Calculated properties

The (110) surface of Cs2NbBr2I4 (C2/m) (13.6 Å film) was studied in PET-OMat-S (machine-learned potential), where its γ_surf equals 0.05 J/m^2.
The (11-20) surface of Pb4CdSTe4 (R-3m) (8.8 Å film) was studied in DFT (PBEsol), where its γ_surf equals 0.27 J/m^2.
A (110) slab of tetragonal CoCu3Al (I4mm) (film thickness 7.5 Å) was studied in HISS (remark: doubtful: it includes the strain energy of another functional's geometry), where its γ_surf equals 1.20 J/m^2.
The (11-20) surface of BaAuSn (P-6m2) (9.8 Å film) was studied in SG4 (remark: doubtful: it includes the strain energy of another functional's geometry), where its γ_surf equals 0.76 J/m^2.
The (11-20) surface of BaNiF6 (R-3m) (7.3 Å film) was studied in SevenNet-0+D3(BJ) (machine-learned potential), where its γ_surf equals 0.27 J/m^2.
The (10-10) surface of C14 CeOs2 (P63/mmc) (4.6 Å film) was studied in PET-OMat-S (machine-learned potential), where its γ_surf equals 1.72 J/m^2.
Within r2SCAN meta-GGA, a (010) slab of orthorhombic HfCoAs (Pnma) (film thickness 9.4 Å) is found to have a γ_surf of 2.18 J/m^2.
Within WC, a (11-20) slab of rhombohedral Mg2Au4AgAl (R-3m) (film thickness 11.4 Å) (remark: doubtful: it includes the strain energy of another functional's geometry) is found to have a γ_surf of 1.17 J/m^2.
Within r2SCAN meta-GGA, a (11-20) slab of hexagonal IrB3 (P-6m2) (film thickness 7.3 Å) is found to have a γ_surf of 2.02 J/m^2.
Within HSE06 hybrid DFT, the (001) surface of NbNiAs (Pnma) (3.6 Å film) (remark: doubtful: it includes the strain energy of another functional's geometry) is found to have a γ_surf of 1.88 J/m^2.
Within PET-OMat-S (machine-learned potential), a (11-20) slab of trigonal MgZnS2 (P3m1) (film thickness 9.7 Å) is found to have a γ_surf of 0.43 J/m^2.
Within r2SCAN meta-GGA, a (10-10) slab of hexagonal LiC6 (P6/mmm) (film thickness 3.7 Å) is found to have a γ_surf of 3.78 J/m^2.
A (100) slab of monoclinic Sr3Cr2O8 (C2) (film thickness 8.6 Å) was studied in r2SCAN meta-GGA, where its γ_surf equals 0.70 J/m^2.
A (001) slab of orthorhombic CaPdIn2 (Cmcm) (film thickness 15.5 Å) was studied in HSE06 hybrid DFT (remark: doubtful: it includes the strain energy of another functional's geometry), where its γ_surf equals 1.13 J/m^2.
A (110) slab of cubic TiCrIrZn (F-43m) (film thickness 10.7 Å) was studied in r2SCAN meta-GGA (remark: doubtful), where its γ_surf equals 2.37 J/m^2.
A (101) slab of anti-rutile dititanium nitride (film thickness 5.1 Å) was studied in SevenNet-l3i5 (machine-learned potential), where its γ_surf equals 1.71 J/m^2.